Computed values

crystal, symmetry, system, functional, remark, energy of substitution [eV]
trigonal Hf2TiCN2, No. 156, "Se incorporated on the C sublattice, 1 in 4", PBEsol, -, 2.04
Si2CGe, P3m1, "P substituting for Ge, 1 in 9", PET-OMat-S (machine-learned potential), -, -0.94
monoclinic Ga5PAs4, No. 8, "Hg incorporated on the Ga sublattice (site 3 of 5), 1 in 15", r2SCAN+SOC, doubtful: it includes the strain energy of another functional's geometry, 1.74
hexagonal Laves phase HfAl2, -, "Ta incorporated on the Hf sublattice, 1 in 12", PBEsol, doubtful: it includes the strain energy of another functional's geometry, 0.77
pyrite-type silicon diarsenide, -, "Se incorporated on the As sublattice, 1 in 16", r2SCAN, doubtful: it includes the strain energy of another functional's geometry, 0.03
tetragonal PtSe, No. 131, "As incorporated on the Se sublattice, 1 in 16", r2SCAN, -, 0.77
2H-tungsten diselenide, No. 194, "Cl incorporated on the Se sublattice, under +4.5% of biaxial strain in the (0001) plane, 1 in 16", PBE, doubtful: it includes the strain energy of another functional's geometry, 1.15
vanadium aluminum carbide MAX phase, -, "Mo incorporated on the vanadium sublattice, 1 in 16", PBE, -, 0.58
galena (lead(II) sulfide), No. 225, "In incorporated on the Pb sublattice, 1 in 16", LAK, doubtful: it includes the strain energy of another functional's geometry, 0.72
Heusler TiRu2Al, Fm-3m, "Ga substituting for Al, 1 in 8", r2SCAN+rVV10, doubtful: it includes the strain energy of another functional's geometry, 0.52
pyrite-type platinum diantimonide, No. 205, "Ga incorporated on the Pt sublattice, 1 in 8", PBEsol, -, 2.13
MgCdS2, P3m1, "Se substituting for S (next to 1 Cd and 3 Mg), 1 in 18", PBEsol, -, 0.34
AlB5N6, R3, "Si substituting for N (site 1 of 4), 1 in 24", SevenNet-0 (machine-learned potential), -, 9.08
trigonal Al2InGa3Sb6, No. 157, "Si incorporated on the Ga sublattice, 1 in 9", r2SCAN+rVV10, doubtful, 1.36
trigonal InAlP2, No. 156, "Si incorporated on the Al sublattice, 1 in 9", PBE+D3, doubtful: it includes the strain energy of another functional's geometry, 1.80
trigonal InGaAlP3, No. 156, "Cd incorporated on the In sublattice, under +1% of biaxial strain in the (0001) plane (on the ordered crystal's own axes), 1 in 4", PBEsol, -, 0.91
BaSrCr2O6, Fm-3m, "Ta substituting for Cr, 1 in 8", PBEsol, -, -4.17
tetragonal PtCuAl2, No. 99, "Au incorporated on the Pt sublattice, 1 in 8", BLYP, doubtful: it includes the strain energy of another functional's geometry, 1.07
orthorhombic NiTiTa2O8, No. 44, "Mo incorporated on the Ta sublattice (site 2 of 2), 1 in 6", PBE, -, 3.27
trigonal Hf3WAl2C2, No. 156, "B incorporated on the C sublattice (next to 3 Hf and 3 W), 1 in 8", PET-OMat-S (machine-learned potential), -, 0.28
orthorhombic Li2BrCl, No. 74, "I incorporated on the Br sublattice (site 1 of 2), 1 in 8", r2SCAN+D3(BJ), doubtful: it includes the strain energy of another functional's geometry, 0.98
BiSbSeTe2, -, "Sn substituting for Sb in a sheet, 1 in 4", LAK, doubtful: it includes the strain energy of another functional's geometry, 0.05
Y3InN4, R-3m, "Sn substituting for Y (site 1 of 2), 1 in 12", PBEsol, -, 4.54
orthorhombic CaMgAsBr, No. 25, "Te incorporated on the As sublattice, 1 in 8", PBE, -, 0.06
trigonal Ga3AlN4, No. 156, "S incorporated on the N sublattice (site 3 of 4), 1 in 16", r2SCAN, doubtful: it includes the strain energy of another functional's geometry, 3.39
chalcopyrite NaPN2, No. 122, "Ge incorporated on the P sublattice, 1 in 8", MACE-MPA-0 (machine-learned potential), -, 1.54
tetragonal Li2PbGeS4, No. 121, "Al incorporated on the Ge sublattice, 1 in 4", PBEsol, -, -0.46
cubic perovskite RbVF3, -, "W incorporated on the vanadium sublattice, 1 in 8", PBEsol, doubtful, 5.98
monoclinic TiSi2 (titanium disilicide), No. 15, "As incorporated on the Si sublattice (12-fold site), 1 in 20", PBE, doubtful: it includes the strain energy of another functional's geometry, 0.60
β-silicon nitride, No. 176, "O incorporated on the N sublattice (site 2 of 2), 1 in 16", LDA, doubtful: it includes the strain energy of another functional's geometry, 1.24
rhombohedral Co4SiGe3, No. 146, "Bi incorporated on the Si sublattice, 1 in 4", PET-MAD-S 1.6 (machine-learned potential), -, 3.54
cubic Mo6PtAl, No. 200, "Ga incorporated on the Pt sublattice, 1 in 4", PET-OMAD-S (machine-learned potential), -, 0.24